Relaxed structures from a DFT study of a Si dangling bond (backed by two Si and one O) near the interface of HfO2 on Si(001)

They can include metastable forms and reference structures, such as a clean host or a free molecule. Learned potentials proposed many of the starting structures, and made any amorphous part.

A reaction's end (FH4Hf39O90Si104, net moment 1 μB), relaxed in r2SCAN:
238
Lattice="10.8885 0 0 0 10.8885 0 -0.3885 -0.5417 31.6355" pbc="T T T"
O 1.364 9.305 0.167
O 1.179 4.143 0.266
Si 7.627 8.371 0.389
Si 0.184 10.445 0.4
Si 5.358 10.709 0.42
Si 2.39 3.067 0.548
Si 7.417 3.226 0.703
Si 10.861 5.189 0.651
Si 2.398 8.216 0.791
Si 5.776 4.994 0.868
Si 1.23 1.301 1.679
Si 9.327 9.466 1.686
Si 6.521 1.359 1.818
Si 9.287 4.041 1.921
Si 3.948 9.524 1.911
Si 3.927 4.082 1.986
Si 1.118 6.728 2.002
Si 6.705 6.821 1.951
Si 8.015 -0.003 3.088
Si 10.707 2.597 3.135
Si 2.546 0.025 3.193
Si 10.613 8.153 3.217
Si 5.216 2.645 3.303
Si 2.566 5.445 3.316
Si 8.056 5.471 3.324
Si 5.277 8.138 3.268
Si 9.35 1.301 4.547
Si 1.17 4.003 4.546
Si 1.152 9.523 4.533
Si 6.675 9.536 4.537
Si 6.624 4.06 4.592
Si 3.87 1.312 4.655
Si 3.907 6.806 4.654
Si 9.383 6.808 4.684
Si 5.291 -0.039 5.934
Si 10.693 -0.033 5.931
Si 8.008 2.681 5.915
Si 10.753 5.396 5.945
Si 2.514 8.17 5.936
Si 2.519 2.693 5.966
Si 5.266 5.418 5.968
Si 7.987 8.178 5.956
Si 1.159 1.328 7.302
Si 6.641 1.331 7.303
Si 9.365 4.047 7.281
Si 3.897 4.055 7.326
Si 1.202 6.771 7.32
Si 6.633 6.8 7.301
Si 3.911 9.5 7.287
Si 9.352 9.507 7.329
Si 2.552 -0.023 8.624
Si 8.015 5.432 8.616
Si 7.99 -0.023 8.682
Si 5.273 2.686 8.662
Si 10.709 2.7 8.655
Si 2.559 5.422 8.695
Si 5.253 8.133 8.651
Si 10.71 8.127 8.667
Si 3.886 1.321 10.015
Si 9.361 1.352 10.025
Si 1.179 4.045 10.041
Si 6.658 4.086 9.979
Si 3.936 6.777 10.05
Si 9.355 6.755 10.031
Si 1.214 9.5 9.994
Si 6.6 9.492 10.027
Si -0.129 -0.008 11.338
Si 8.017 2.753 11.346
Si 5.226 -0.034 11.38
Si 2.544 2.676 11.395
Si 5.307 5.397 11.38
Si 10.724 5.412 11.407
Si 7.947 8.088 11.359
Si 2.564 8.151 11.37
Si 6.58 1.43 12.628
Si 9.357 9.493 12.586
Si 3.941 4.029 12.728
Si 1.249 6.766 12.732
Si 1.196 1.323 12.795
Si 9.369 4.06 12.796
Si 6.628 6.727 12.808
Si 3.885 9.486 12.793
Si 7.991 0.047 13.798
Si 10.692 8.147 13.949
Si 5.271 2.692 14.134
Si 2.655 5.41 14.095
Si 5.223 8.082 14.14
Si 2.545 -0.028 14.192
Si -0.121 2.727 14.168
Si 8 5.37 14.204
Si 6.687 9.597 15.146
Si 9.239 1.321 15.296
Si 9.477 6.766 15.406
Si 1.121 9.419 15.423
Si 1.321 4.092 15.522
Si 3.966 1.301 15.573
Si 6.599 4.019 15.606
Si 3.93 6.721 15.642
Si 8.123 8.346 16.418
Si 10.331 -0.284 16.544
Si 5.563 -0.017 16.746
Si 0.346 5.871 16.71
Si 1.988 7.621 16.652
Si 7.685 2.289 16.783
Si 2.924 2.968 16.898
Si 5.155 5.201 17.104
O 9.183 9.491 17.202
O 6.642 1.103 17.342
O 6.999 7.651 17.331
O 4.046 4.016 17.604
O 10.597 0.431 18.016
H 8.386 2.835 17.973
O 5.019 9.885 17.972
H 2.17 8.059 18.056
O -0.011 5.422 18.228
O 2.373 2.34 18.315
O 5.753 5.757 18.537
Hf 5.983 8.002 19.015
Hf 9.23 10.232 19.293
Hf 0.993 1.395 19.447
O 7.717 8.987 19.413
O 1.677 10.297 19.542
O 3.915 7.89 19.579
Hf 3.681 9.996 19.692
O 10.58 2.842 19.793
O 8.086 0.897 19.886
O 4.32 1.064 19.935
O 8.581 6.158 19.85
O 5.966 3.014 20.025
Hf 10.118 4.863 19.958
Hf 3.928 3.172 20.159
O 10.117 8.749 20.301
Hf 6.827 4.964 20.423
O 2.48 4.564 20.481
O 8.5 3.779 20.638
O 5.487 9.74 20.628
O 6.518 7.137 20.746
O 10.489 0.381 20.781
Hf 6.243 0.916 20.758
O 4.815 5.066 21.043
O 2.082 1.973 21.068
Hf 3.341 6.622 21.126
Hf 8.385 7.851 21.163
Hf 9.213 2.018 21.369
O 0.347 5.278 21.544
Hf 0.86 9.586 21.469
O 1.521 7.649 21.578
O 2.952 10.074 21.632
O 7.626 9.896 21.894
O 7.31 1.957 22.177
O 4.049 2.888 22.222
Hf 1.669 3.81 22.272
O 4.421 7.671 22.328
O 9.142 6.351 22.42
O 6.901 4.94 22.488
O 5.253 0.486 22.643
O -0.223 2.831 22.564
Hf 3.207 0.88 22.722
Hf 5.704 9.116 22.734
O 3.043 5.44 22.929
O 10.187 8.737 22.853
Hf 0.165 6.769 22.992
Hf 5.017 4.527 23.198
O 1.069 -0.246 23.267
O 7.416 7.962 23.251
O 9.221 0.776 23.4
O 2.047 2.26 23.68
Hf 8.626 9.759 23.71
Hf 7.838 6.01 24.006
Hf 0.215 1.486 24.083
Hf 6.783 1.49 24.074
O 0.876 5.048 24.064
O 1.65 7.734 24.346
O 5.984 3.254 24.428
O 6.676 10.362 24.436
O 3.312 -0.252 24.48
O 5.725 5.989 24.511
O 9.946 6.655 24.842
O 4.971 8.588 24.751
Hf 2.626 6.004 24.942
O 3.662 4.236 25.07
O 8.559 4.417 25.215
Hf 1.672 9.587 25.251
O 5.128 1.333 25.574
O 0.265 2.865 25.552
O 8.864 9.612 25.707
O 0.739 0.405 25.796
O 8.006 1.517 25.754
Hf 10.534 4.811 25.768
O 7.659 7.034 25.843
Hf 4.793 10.274 25.883
Hf 5.684 7.259 26.082
Hf 4.401 3 26.359
O 3.683 6.813 26.502
O 1.428 5.669 26.552
Hf 9.418 7.769 26.566
O 0.354 8.712 26.724
Hf 7.826 3.267 26.824
O 3.069 9.491 26.78
O 5.948 4.197 26.915
O 6.243 9.201 27.051
Hf 8.018 -0.147 27.306
O 2.566 2.696 27.346
Hf 0.495 1.816 27.358
O 9.773 3.374 27.373
O 9.901 5.986 27.515
O 4.507 0.343 27.939
O 9.831 0.497 27.86
O 7.095 1.692 28.002
Hf 2.363 6.679 28.129
O 6.14 6.713 28.105
O 8.904 8.892 28.218
O 1.454 0.222 28.54
O 3.707 5.311 28.743
Hf -0.051 9.716 28.672
O 7.823 4.31 28.778
Hf 5.912 4.874 28.84
Hf 3.143 9.935 28.806
O 4.793 2.986 28.873
Hf 10.138 4.627 29.026
O 1.66 8.467 28.99
O 0.563 2.969 29.083
O 6.958 -0.449 29.202
Hf 2.532 3.614 29.158
O 1.223 5.359 29.171
O 4.396 8.424 29.21
Hf 6.378 8.478 29.173
Hf 5.654 1.158 29.287
O 7.429 7.296 30.5
O 10.254 10.199 30.51
O 4.416 -0.059 30.626
O 2.786 2.447 30.756
H 7.225 2.376 30.85
O 5.11 5.051 30.899
O 9.784 5.129 30.906
H 4.367 5.679 30.854
F 2.771 6.881 31.211
O 6.087 9.016 31.565

A reaction's end (FH4Hf39O90Si104, net moment 1 μB), relaxed in r2SCAN:
238
Lattice="10.8885 0 0 0 10.8885 0 -0.3885 -0.5417 31.6355" pbc="T T T"
O 1.3 9.381 0.2
O 1.15 4.149 0.288
Si 7.612 8.392 0.415
Si 0.115 10.504 0.389
Si 5.339 10.714 0.424
Si 2.356 3.071 0.574
Si 10.845 5.219 0.637
Si 7.392 3.253 0.679
Si 5.727 5.03 0.743
Si 2.364 8.259 0.75
Si 1.174 1.332 1.696
Si 9.291 9.509 1.702
Si 6.491 1.394 1.808
Si 9.249 4.079 1.905
Si 6.647 6.822 1.914
Si 3.9 9.549 1.9
Si 3.911 4.13 1.955
Si 1.094 6.774 1.977
Si 7.973 0.034 3.094
Si 10.665 2.642 3.139
Si 2.511 0.054 3.189
Si 5.237 8.159 3.242
Si 10.585 8.183 3.21
Si 5.188 2.691 3.285
Si 2.54 5.484 3.289
Si 8.005 5.496 3.305
Si 9.313 1.336 4.544
Si 1.142 4.048 4.53
Si 1.126 9.547 4.524
Si 6.63 9.56 4.52
Si 3.834 1.357 4.633
Si 6.592 4.088 4.587
Si 3.874 6.838 4.637
Si 9.335 6.841 4.659
Si 5.253 -0.006 5.919
Si 10.667 -0.007 5.921
Si 7.97 2.715 5.918
Si 10.716 5.434 5.93
Si 2.483 8.2 5.932
Si 7.946 8.21 5.947
Si 2.486 2.736 5.957
Si 5.235 5.446 5.961
Si 1.132 1.36 7.289
Si 6.606 1.357 7.295
Si 3.866 4.088 7.321
Si 9.336 4.081 7.273
Si 1.168 6.802 7.312
Si 6.6 6.83 7.294
Si 3.88 9.533 7.279
Si 9.321 9.536 7.317
Si 2.522 0.009 8.622
Si 10.684 2.73 8.65
Si 7.984 5.461 8.615
Si 5.224 8.166 8.65
Si 7.96 0.003 8.679
Si 5.243 2.716 8.662
Si 2.525 5.452 8.694
Si 10.68 8.16 8.666
Si 3.859 1.349 10.013
Si 9.337 1.378 10.017
Si 1.153 4.07 10.039
Si 6.632 4.112 9.976
Si 3.907 6.806 10.045
Si 9.328 6.783 10.027
Si 1.188 9.529 9.99
Si 6.576 9.517 10.025
Si 10.735 0.02 11.341
Si 7.994 2.779 11.346
Si 5.203 -0.009 11.383
Si 2.519 2.704 11.4
Si 5.282 5.425 11.381
Si 10.698 5.436 11.408
Si 7.921 8.116 11.366
Si 2.538 8.181 11.371
Si 6.563 1.452 12.627
Si 9.336 9.518 12.59
Si 3.918 4.058 12.73
Si 1.222 6.793 12.728
Si 1.173 1.348 12.799
Si 9.345 4.083 12.797
Si 6.604 6.753 12.812
Si 3.864 9.51 12.793
Si 7.973 0.073 13.811
Si 10.672 8.169 13.961
Si 5.256 2.718 14.135
Si 2.632 5.44 14.101
Si 5.202 8.109 14.147
Si 2.527 -0.006 14.195
Si -0.144 2.751 14.175
Si 7.981 5.393 14.21
Si 6.675 9.615 15.151
Si 9.227 1.341 15.31
Si 9.46 6.782 15.417
Si 1.11 9.436 15.429
Si 1.303 4.112 15.521
Si 3.953 1.322 15.566
Si 6.585 4.04 15.609
Si 3.913 6.746 15.648
Si 8.105 8.36 16.432
Si 10.321 -0.27 16.556
Si 0.332 5.883 16.726
Si 1.973 7.64 16.667
Si 5.546 0.001 16.75
Si 7.67 2.312 16.797
Si 2.908 2.981 16.893
Si 5.14 5.221 17.108
O 9.175 9.5 17.196
O 6.621 1.128 17.335
O 6.968 7.665 17.321
O 4.026 4.037 17.572
O 10.595 0.431 18.02
H 8.367 2.86 17.986
O 5.001 9.9 17.956
H 2.154 8.076 18.07
O -0.011 5.425 18.236
O 2.353 2.334 18.287
O 5.742 5.765 18.534
Hf 5.984 8.007 19.042
Hf 9.244 10.222 19.309
O 7.737 8.972 19.403
Hf 1.007 1.397 19.462
O 1.681 10.293 19.535
O 3.917 7.889 19.578
Hf 3.685 9.998 19.698
O 10.583 2.838 19.78
O 8.589 6.146 19.848
O 8.098 0.89 19.87
O 4.333 1.065 19.922
O 5.984 3.012 20.019
Hf 10.127 4.857 19.98
Hf 3.949 3.173 20.203
O 10.13 8.736 20.311
Hf 6.844 4.958 20.437
O 2.496 4.566 20.488
O 5.509 9.731 20.606
Hf 6.256 0.904 20.747
O 8.516 3.773 20.657
O 6.531 7.131 20.748
O 10.501 0.374 20.778
O 4.831 5.059 21.048
O 2.101 1.974 21.064
Hf 3.351 6.615 21.143
Hf 8.399 7.843 21.18
Hf 9.23 2.004 21.376
Hf 0.877 9.576 21.474
O 0.367 5.277 21.55
O 1.54 7.644 21.583
O 2.974 10.064 21.626
O 7.649 9.872 21.884
O 7.328 1.932 22.16
O 4.063 2.886 22.237
Hf 1.69 3.817 22.296
O 4.445 7.666 22.328
O 9.165 6.35 22.424
O 6.921 4.971 22.481
O 5.267 0.475 22.629
O -0.205 2.828 22.555
Hf 3.216 0.867 22.736
Hf 5.723 9.108 22.749
O 3.058 5.443 22.946
O 10.215 8.738 22.867
Hf 0.19 6.76 23.007
O 1.109 -0.234 23.24
Hf 5.043 4.539 23.213
O 7.437 7.954 23.263
O 9.251 0.761 23.374
O 2.063 2.26 23.679
Hf 8.644 9.753 23.718
Hf 7.87 5.989 24.029
Hf 0.233 1.475 24.073
Hf 6.783 1.492 24.059
O 0.899 5.032 24.065
O 6.067 3.272 24.352
O 1.663 7.721 24.351
O 6.682 10.357 24.431
O 3.334 -0.25 24.477
O 5.748 5.989 24.526
O 4.984 8.596 24.749
O 9.968 6.625 24.843
Hf 2.645 6.005 24.993
O 3.696 4.233 25.094
O 8.598 4.387 25.211
Hf 1.695 9.565 25.267
O 5.115 1.389 25.578
O 0.303 2.834 25.551
O 8.027 1.466 25.723
O 8.885 9.561 25.699
O 0.73 0.369 25.768
Hf -0.31 4.777 25.777
O 7.681 7.004 25.862
Hf 4.821 10.305 25.879
Hf 5.7 7.27 26.085
Hf 4.344 3.019 26.448
O 3.691 6.873 26.52
O 1.456 5.643 26.568
Hf 9.457 7.723 26.569
O 0.361 8.716 26.727
Hf 7.862 3.196 26.802
O 3.093 9.518 26.763
O 6.009 4.083 26.902
O 6.299 9.184 27.021
Hf 8.045 -0.207 27.299
Hf 0.49 1.745 27.354
O 2.544 2.525 27.374
O 9.808 3.32 27.359
O 9.925 5.933 27.522
O 9.859 0.411 27.847
O 4.57 0.298 27.927
O 7.168 1.618 28.001
O 6.134 6.642 28.105
Hf 2.506 6.558 28.248
O 8.914 8.811 28.226
O 3.756 4.924 28.283
O 1.457 0.166 28.556
Hf -0.017 9.652 28.693
O 7.86 4.244 28.771
Hf 5.937 4.776 28.814
Hf 3.174 9.901 28.789
O 4.876 2.867 28.962
Hf 10.148 4.557 29.015
O 1.711 8.422 28.982
O 0.538 2.86 29.108
O 1.262 5.213 29.138
Hf 6.473 8.422 29.134
Hf 2.51 3.486 29.157
O 4.511 8.483 29.159
O 7.036 10.37 29.215
Hf 5.722 1.074 29.292
F 3.23 6.465 30.24
O 7.468 7.309 30.545
O 10.195 10.227 30.497
O 4.421 -0.064 30.63
H 4.265 5.707 30.642
O 2.761 2.385 30.805
O 5.069 5.041 30.793
H 7.273 2.357 30.855
O 9.789 5.137 30.88
O 6.082 9.028 31.623

A reaction's end (FH4Hf39O90Si104, net moment 1 μB), relaxed in r2SCAN:
238
Lattice="10.8885 0 0 0 10.8885 0 -0.3885 -0.5417 31.6355" pbc="T T T"
O 1.251 9.294 0.238
O 0.969 3.793 0.313
Si 7.607 8.294 0.35
Si 0.114 10.461 0.433
Si 5.333 10.62 0.439
Si 2.31 2.869 0.535
Si 7.414 3.146 0.72
Si 5.796 4.963 0.704
Si 10.828 5.009 0.665
Si 2.354 8.166 0.668
Si 9.276 9.414 1.668
Si 1.192 1.205 1.783
Si 6.516 1.279 1.812
Si 3.919 4.017 1.822
Si 1.129 6.62 1.909
Si 6.689 6.732 1.92
Si 3.896 9.428 1.884
Si 9.241 3.954 1.978
Si 10.611 8.058 3.143
Si 7.985 10.81 3.098
Si 10.686 2.539 3.187
Si 5.173 2.608 3.231
Si 2.585 5.356 3.228
Si 5.266 8.065 3.23
Si 2.53 10.806 3.224
Si 8.019 5.415 3.334
Si 1.177 3.966 4.526
Si 1.123 9.416 4.517
Si 6.641 9.469 4.525
Si 9.318 1.232 4.556
Si 3.864 1.266 4.62
Si 6.582 3.992 4.567
Si 3.889 6.727 4.603
Si 9.375 6.756 4.652
Si 5.278 -0.083 5.921
Si 2.513 2.647 5.947
Si 7.972 2.632 5.907
Si 10.752 5.354 5.927
Si 2.502 8.09 5.916
Si 7.976 8.126 5.938
Si 10.68 10.777 5.918
Si 5.245 5.357 5.95
Si 1.147 1.276 7.274
Si 6.622 1.284 7.301
Si 3.881 4.007 7.319
Si 9.35 4.004 7.254
Si 1.191 6.719 7.318
Si 6.619 6.748 7.277
Si 3.891 9.449 7.259
Si 9.334 9.455 7.323
Si 2.541 -0.066 8.611
Si 10.701 2.659 8.634
Si 8.005 5.39 8.604
Si 5.245 8.096 8.634
Si 7.981 -0.064 8.682
Si 5.264 2.649 8.664
Si 2.548 5.376 8.697
Si 10.703 8.088 8.666
Si 3.873 1.284 10.006
Si 9.356 1.321 10.015
Si 1.165 4.004 10.034
Si 6.651 4.053 9.974
Si 3.928 6.746 10.038
Si 9.343 6.719 10.021
Si 1.205 9.469 9.988
Si 6.588 9.455 10.019
Si -0.131 -0.031 11.339
Si 8.016 2.729 11.346
Si 5.222 -0.062 11.379
Si 2.537 2.647 11.394
Si 5.305 5.376 11.379
Si 10.716 5.383 11.404
Si 2.562 8.129 11.367
Si 7.941 8.062 11.359
Si 6.577 1.409 12.624
Si 9.35 9.474 12.584
Si 3.932 4.013 12.722
Si 1.237 6.752 12.724
Si 1.193 1.302 12.798
Si 9.362 4.042 12.798
Si 6.622 6.711 12.81
Si 3.88 9.467 12.794
Si 7.991 0.034 13.806
Si 10.693 8.139 13.961
Si 5.274 2.688 14.133
Si 2.648 5.403 14.093
Si 5.226 8.076 14.147
Si 2.548 -0.042 14.201
Si -0.12 2.715 14.17
Si 8.001 5.363 14.21
Si 6.689 9.591 15.157
Si 9.245 1.312 15.299
Si 9.472 6.764 15.417
Si 1.123 9.414 15.438
Si 1.315 4.088 15.519
Si 3.968 1.304 15.571
Si 6.597 4.022 15.608
Si 3.924 6.717 15.639
Si 8.13 8.353 16.441
Si 10.337 -0.28 16.569
Si 0.343 5.864 16.719
Si 1.988 7.613 16.665
Si 5.569 -0.003 16.751
Si 7.697 2.299 16.784
Si 2.923 2.973 16.894
Si 5.154 5.214 17.11
O 9.19 9.498 17.211
O 6.653 1.115 17.336
O 6.991 7.66 17.333
O 4.045 4.024 17.586
O 10.594 0.452 18.027
H 8.403 2.848 17.968
O 5.019 9.915 17.972
H 2.171 8.035 18.072
O -0.007 5.426 18.234
O 2.355 2.352 18.296
O 5.737 5.781 18.534
Hf 5.984 8.04 19.024
Hf 9.223 10.282 19.32
O 7.718 9.028 19.394
Hf 0.997 1.44 19.469
O 3.924 7.954 19.576
O 1.69 10.346 19.551
Hf 3.696 10.059 19.715
O 10.579 2.882 19.8
O 8.589 6.191 19.84
O 8.098 0.967 19.894
O 4.337 1.125 19.929
O 5.984 3.067 20.046
Hf 10.127 4.904 19.986
Hf 3.942 3.232 20.181
O 10.124 8.799 20.307
Hf 6.849 5.01 20.449
O 2.493 4.621 20.466
O 5.509 9.799 20.636
O 8.519 3.827 20.682
O 6.532 7.176 20.738
O 10.494 0.426 20.796
Hf 6.258 0.983 20.773
O 4.827 5.129 21.045
O 2.088 2.023 21.078
Hf 3.344 6.688 21.128
Hf 8.396 7.901 21.168
Hf 9.234 2.062 21.407
Hf 0.871 9.647 21.488
O 0.377 5.33 21.551
O 1.534 7.714 21.559
O 2.964 10.127 21.646
O 7.688 9.941 21.864
O 7.331 1.999 22.204
O 4.025 2.979 22.226
Hf 1.702 3.874 22.289
O 4.454 7.719 22.329
O 9.171 6.404 22.405
O 6.916 5.001 22.503
O 5.258 0.551 22.641
O -0.189 2.893 22.579
Hf 3.216 0.93 22.745
Hf 5.735 9.175 22.74
O 3.017 5.547 22.911
O 10.225 8.799 22.857
Hf 0.19 6.83 22.986
Hf 5.006 4.643 23.191
O 7.443 8.011 23.226
O 1.093 -0.15 23.276
O 9.261 0.848 23.422
O 2.086 2.331 23.717
Hf 8.66 9.83 23.709
Hf 7.884 6.07 24.023
Hf 6.795 1.536 24.108
Hf 0.243 1.573 24.127
O 0.879 5.122 24.086
O 1.651 7.835 24.332
O 5.864 3.269 24.385
O 6.736 10.405 24.374
O 3.343 -0.189 24.494
O 5.802 6.021 24.547
O 5.02 8.662 24.75
O 9.967 6.72 24.828
O 3.656 4.39 24.994
Hf 2.589 6.113 24.972
O 8.554 4.467 25.259
Hf 1.689 9.684 25.275
O 5.195 1.325 25.593
O 0.328 2.969 25.591
O 8.91 9.711 25.711
O 0.789 0.514 25.824
O 7.99 1.572 25.793
Hf 10.547 4.893 25.798
O 7.711 7.158 25.819
Hf 4.802 10.306 25.936
Hf 5.743 7.326 26.082
Hf 4.366 3.042 26.181
O 3.706 6.957 26.455
O 1.447 5.788 26.619
Hf 9.483 7.872 26.556
O 0.418 8.796 26.738
O 3.07 9.614 26.816
Hf 7.826 3.305 26.892
O 5.87 4.031 27.022
O 6.254 9.226 27.078
Hf 8.104 -0.097 27.375
Hf 0.602 1.961 27.405
O 2.727 2.676 27.355
O 9.791 3.404 27.421
O 9.84 6.051 27.457
O 9.9 0.608 27.883
O 4.615 0.377 28.006
O 7.214 1.709 28.126
O 6.134 6.732 28.08
Hf 2.544 6.873 28.149
O 9.01 8.983 28.21
O 1.495 0.356 28.559
O 3.668 5.298 28.641
Hf 0.001 9.819 28.711
O 7.85 4.408 28.751
Hf 5.874 4.916 28.947
Hf 3.16 10.084 28.877
O 0.764 3.353 28.976
Hf 10.046 4.75 28.997
O 4.259 8.341 29.076
O 1.696 8.65 29.059
Hf 6.281 8.467 29.18
O 7.016 10.377 29.247
O 4.876 2.961 29.282
O 0.916 6.031 29.258
Hf 5.779 1.144 29.381
Hf 2.803 3.503 29.364
H 1.213 5.954 30.181
O 7.47 7.333 30.436
O 10.267 10.303 30.541
O 4.447 -0.165 30.617
O 2.604 2.017 30.733
H 7.36 2.261 30.902
F 2.532 4.722 30.926
O 9.781 5.013 30.934
O 5.45 5.078 30.854
O 6.009 8.895 31.554

A reaction's end (FH4Hf39O90Si104, net moment 1 μB), relaxed in r2SCAN:
238
Lattice="10.8885 0 0 0 10.8885 0 -0.3885 -0.5417 31.6355" pbc="T T T"
O 1.123 4.076 0.247
O 1.318 9.328 0.192
Si 7.637 8.386 0.372
Si 0.151 10.474 0.402
Si 5.364 10.718 0.414
Si 2.373 3.045 0.525
Si 10.853 5.164 0.637
Si 7.534 3.127 0.723
Si 5.971 4.933 0.706
H 3.58 5.353 0.71
Si 2.38 8.223 0.729
Si 1.233 1.295 1.687
Si 9.316 9.476 1.692
Si 6.538 1.338 1.834
Si 3.918 4.25 1.787
Si 6.712 6.794 1.896
Si 3.94 9.509 1.875
Si 9.323 4.02 1.957
Si 1.132 6.716 1.967
Si 8.004 -0.025 3.114
Si 2.554 0.01 3.179
Si 10.741 2.591 3.164
Si 5.223 2.688 3.246
Si 5.276 8.112 3.222
Si 10.625 8.145 3.188
Si 2.562 5.431 3.307
Si 8.06 5.475 3.304
Si 9.348 1.299 4.542
Si 1.154 9.516 4.515
Si 6.659 9.507 4.526
Si 3.88 1.34 4.602
Si 1.188 4.001 4.561
Si 6.619 4.073 4.565
Si 3.902 6.804 4.628
Si 9.389 6.808 4.66
Si 5.287 -0.032 5.905
Si 10.696 -0.042 5.922
Si 7.995 2.69 5.899
Si 10.754 5.399 5.94
Si 2.514 8.172 5.924
Si 7.986 8.169 5.947
Si 2.533 2.688 5.965
Si 5.264 5.419 5.954
Si 1.162 1.325 7.29
Si 6.637 1.332 7.284
Si 3.903 4.056 7.319
Si 9.358 4.052 7.268
Si 1.202 6.774 7.312
Si 6.631 6.796 7.29
Si 3.907 9.511 7.268
Si 9.35 9.504 7.318
Si 2.548 -0.023 8.623
Si 10.709 2.702 8.643
Si 8.009 5.429 8.616
Si 5.251 8.142 8.638
Si 7.987 -0.023 8.673
Si 5.277 2.688 8.66
Si 2.557 5.422 8.69
Si 10.709 8.13 8.665
Si 3.883 1.326 10.009
Si 9.361 1.355 10.013
Si 1.175 4.047 10.034
Si 6.656 4.085 9.979
Si 3.934 6.783 10.039
Si 9.35 6.758 10.024
Si 1.211 9.503 9.991
Si 6.597 9.495 10.018
Si -0.132 -0.003 11.338
Si 8.017 2.754 11.347
Si 5.224 -0.032 11.38
Si 2.54 2.681 11.395
Si 5.304 5.403 11.379
Si 10.718 5.413 11.405
Si 7.941 8.093 11.36
Si 2.561 8.155 11.369
Si 6.579 1.432 12.626
Si 9.351 9.499 12.586
Si 3.933 4.039 12.726
Si 1.238 6.774 12.727
Si 1.191 1.329 12.795
Si 9.363 4.064 12.796
Si 6.622 6.734 12.809
Si 3.881 9.491 12.791
Si 7.986 0.051 13.808
Si 10.686 8.154 13.959
Si 5.269 2.702 14.133
Si 2.644 5.42 14.098
Si 5.218 8.091 14.144
Si 2.541 -0.024 14.194
Si -0.128 2.732 14.171
Si 7.995 5.376 14.208
Si 6.682 9.601 15.152
Si 9.237 1.326 15.303
Si 9.468 6.772 15.414
Si 1.118 9.425 15.43
Si 1.31 4.099 15.519
Si 3.961 1.311 15.565
Si 6.593 4.029 15.608
Si 3.921 6.731 15.641
Si 8.113 8.35 16.435
Si 10.326 -0.279 16.558
Si 5.552 -0.007 16.749
Si 0.337 5.874 16.721
Si 1.982 7.627 16.662
Si 7.681 2.3 16.79
Si 2.911 2.971 16.891
Si 5.142 5.212 17.106
O 9.18 9.493 17.199
O 6.635 1.114 17.33
O 6.976 7.657 17.327
O 4.029 4.027 17.571
O 10.586 0.438 18.018
H 8.382 2.845 17.978
O 5 9.898 17.959
H 2.162 8.059 18.066
O -0.014 5.427 18.233
O 2.347 2.332 18.285
O 5.732 5.766 18.531
Hf 5.97 8.014 19.032
Hf 9.225 10.242 19.306
O 7.714 8.995 19.399
Hf 0.991 1.41 19.461
O 1.667 10.306 19.537
O 3.904 7.9 19.574
Hf 3.671 10.011 19.7
O 10.571 2.853 19.78
O 8.576 6.164 19.843
O 8.084 0.913 19.872
O 4.325 1.074 19.922
O 5.971 3.027 20.021
Hf 10.114 4.874 19.976
Hf 3.937 3.183 20.201
O 10.111 8.756 20.305
Hf 6.827 4.97 20.436
O 2.478 4.573 20.483
O 5.487 9.739 20.613
O 8.502 3.791 20.654
O 6.515 7.142 20.74
O 10.483 0.391 20.78
Hf 6.245 0.91 20.759
O 4.813 5.073 21.048
O 2.085 1.984 21.066
Hf 3.335 6.63 21.137
Hf 8.38 7.862 21.168
Hf 9.208 2.024 21.377
O 0.35 5.296 21.548
Hf 0.857 9.595 21.475
O 1.522 7.663 21.578
O 2.95 10.085 21.63
O 7.625 9.915 21.878
O 7.307 1.956 22.168
O 4.047 2.897 22.236
Hf 1.667 3.829 22.288
O 4.422 7.684 22.323
O 9.145 6.371 22.414
O 6.902 4.972 22.484
O 5.245 0.488 22.632
O -0.224 2.845 22.553
Hf 3.199 0.887 22.737
Hf 5.699 9.131 22.745
O 3.039 5.453 22.937
O 10.191 8.759 22.857
Hf 0.169 6.785 23.004
Hf 5.023 4.547 23.219
O 7.417 7.983 23.238
O 1.075 -0.223 23.255
O 9.219 0.792 23.391
O 2.041 2.278 23.68
Hf 8.622 9.776 23.711
Hf 7.841 6.028 24.012
Hf 0.208 1.502 24.085
Hf 6.786 1.508 24.078
O 0.873 5.063 24.066
O 1.649 7.747 24.347
O 6.02 3.275 24.382
O 6.667 10.372 24.425
O 3.305 -0.233 24.48
O 5.728 6.013 24.511
O 4.963 8.606 24.746
O 9.942 6.678 24.838
Hf 2.628 6.012 24.965
O 3.674 4.253 25.096
O 8.558 4.442 25.205
Hf 1.659 9.599 25.256
O 0.258 2.885 25.536
O 5.121 1.366 25.569
O 8.858 9.635 25.699
O 0.728 0.424 25.788
O 7.997 1.526 25.753
Hf 10.528 4.829 25.772
O 7.654 7.064 25.834
Hf 4.792 10.298 25.877
Hf 5.677 7.278 26.092
Hf 4.371 3.002 26.421
O 3.673 6.844 26.511
O 1.423 5.687 26.561
Hf 9.411 7.79 26.568
O 0.341 8.744 26.717
Hf 7.802 3.302 26.825
O 3.06 9.512 26.769
O 5.939 4.19 26.887
O 6.236 9.22 27.039
Hf 8.012 -0.118 27.302
O 9.778 3.399 27.347
Hf 0.479 1.847 27.356
O 2.504 2.716 27.353
O 9.894 6.012 27.51
O 4.5 0.351 27.921
O 9.819 0.517 27.86
O 7.097 1.716 28.007
O 6.134 6.746 28.104
Hf 2.359 6.677 28.161
O 8.896 8.916 28.211
O 1.437 0.244 28.537
O 7.838 4.336 28.721
O 3.691 5.29 28.71
Hf -0.065 9.742 28.672
O 4.735 2.961 28.77
Hf 3.125 9.95 28.784
Hf 5.87 4.899 28.863
Hf 10.082 4.636 29.015
O 1.641 8.495 28.979
O 0.521 2.985 29.092
O 6.942 -0.429 29.186
Hf 2.498 3.629 29.174
O 1.195 5.369 29.176
O 4.391 8.468 29.209
Hf 6.374 8.494 29.164
Hf 5.639 1.179 29.266
O 7.495 7.368 30.483
O 10.229 10.235 30.515
O 4.435 -0.022 30.639
O 2.752 2.394 30.73
O 5.478 4.83 30.796
H 7.384 2.248 30.889
O 9.752 5.117 30.916
F 2.684 6.99 31.084
O 6.087 9.022 31.575
